Computed values

La4Sn2O (space group I4/mmm) by r2SCAN => elastic shear modulus 30.4 GPa, elastic modulus (E) 78.5 GPa, Poisson ratio (ν) 0.29, volumetric mass density 6.39 g/cm3, bulk modulus 61.3 GPa, universal elastic anisotropy index 0.36
SrAgScF6 (space group P-31c) by r2SCAN => mean atomic volume 16.4 Å³ per atom
Cs4TcSiS6 (space group P1) by HSE06 => highest Tc on-site moment magnitude within atom-centered spheres 0.57 μ_B
CsHgScBr6 (space group P312) by r²SCAN+rVV10 => EFG tensor eigenvalue Vzz for Cs -5.23 ×10²¹ V/m², Cs quadrupolar asymmetry parameter ηQ 0.00, abs(CQ) for Cs 0.434 MHz, highest-frequency Cs NQR line 0.093 MHz, EFG tensor eigenvalue Vzz for Sc -0.38 ×10²¹ V/m², Sc quadrupolar asymmetry parameter ηQ 0.00
triclinic C₂₂H₁₉NOSe (space group P1) by r²SCAN+rVV10 shifted to the HSE06 gap => refractive index in the long-wavelength limit 1.85, optical permittivity ε_opt 3.40, refractive index n (λ = 589 nm) 1.92, static electronic birefringence 0.157, Δn at 589 nm 0.142, Vd 12
Sc4CO3 (space group Pm-3m) by r2SCAN => unscreened Drude plasma frequency ħω_p 5.03 eV, energy of the lowest-lying plasmon 2.20 eV, width of the transparent region above the plasmon frequency 0.00 eV, plasmonic quality factor −ε1/ε2 at 633 nm 1.4, solar absorptance αs (opaque) 42 %, daylight transmittance of a 10 nm film 76 %
cubic ZrNbMoIr (space group F4̄3m) by r2SCAN => NN Nb–Ir separation 2.81 Å, NN Nb–Mo separation 2.81 Å, NN Zr–Mo separation 2.81 Å
Heusler LiAg₂Sn by r2SCAN (remark: metallic, and in good metals electrons carry most of the heat) => B/G 3.69, longitudinal speed of sound 3.47 km s⁻¹, shear-wave speed cs 1.55 km s⁻¹, average sound speed v_avg 1.75 km s⁻¹, Debye characteristic temperature 198 K, minimum lattice thermal conductivity 0.53 W/mK
V4Au2CN (space group P-3m1) by r2SCAN => number of electrons in occupied 2p states per N atom 4.1, occupied N 2p band centre relative to EF -6.58 eV
orthorhombic La₂SnO₅ (space group Pbam) by r2SCAN => C11 201 GPa, C12 110 GPa, C13 106 GPa, C22 263 GPa, C23 128 GPa, C33 325 GPa
orthorhombic Hf₅ZrIn₆ (space group Cmmm) by r2SCAN => EFG tensor eigenvalue Vzz for Zr 5.42 ×10²¹ V/m², Zr quadrupolar asymmetry parameter ηQ 0.04, abs(CQ) for Zr 23.1 MHz, highest-frequency Zr NQR line 6.92 MHz
tetragonal Ba₂ThS₆ (space group P4₂/nmc) by r²SCAN+rVV10 => elastic shear modulus 12.1 GPa, elastic modulus (E) 33.8 GPa, Poisson ratio (ν) 0.39, volumetric mass density 4.80 g/cm3, bulk modulus 51.6 GPa, universal elastic anisotropy index 24
tetragonal Ti₅MoGa₂ (space group P4̄m2) by r2SCAN => EFG tensor eigenvalue Vzz for Mo 16.2 ×10²¹ V/m², Mo quadrupolar asymmetry parameter ηQ 0.00, abs(CQ) for Mo 8.60 MHz, highest-frequency Mo NQR line 2.58 MHz, EFG tensor eigenvalue Vzz for Ga 0.96 ×10²¹ V/m², Ga quadrupolar asymmetry parameter ηQ 0.42
orthorhombic KCaCuF₆ (space group Imma) by r2SCAN => formation energy from the elements -2.86 eV per atom
Ru2VIn (space group P4/mmm) by r2SCAN => number of electrons in occupied 4d states per Ru atom 7.4, occupied Ru 4d band centre relative to EF -2.98 eV, number of electrons in occupied 3d states per V atom 3.7, occupied V 3d band centre relative to EF -3.08 eV, number of electrons in occupied 5s states per In atom 1.0, occupied In 5s band centre relative to EF -7.20 eV
triclinic Pd₅Pt₂Au₂ (space group P1̄) by r2SCAN => ⟨V_Bader⟩(Pd) 14.7 Å^3, ⟨V_Bader⟩(Pt) 16.8 Å^3, ⟨V_Bader⟩(Au) 16.6 Å^3